| compound | case | theory | remark | energy difference from the rocksalt polymorph [meV per formula unit] |
|---|---|---|---|---|
| wurtzite SrO with 1 Be for Sr in 16 formula units | stress-free | PBEsol | not checked against measurements; the wurtzite cell's phonons weren't tested | 135.4 |
| wurtzite MgO with 8 Be for Mg in 16 formula units | one quasi-random cell, stress-free | HSE06 on r2SCAN+rVV10 geometries | not checked against measurements; the rock-salt cell is probably only metastable; the rock-salt cell is far from its ideal form; the wurtzite cell's phonons weren't tested | -61.9 |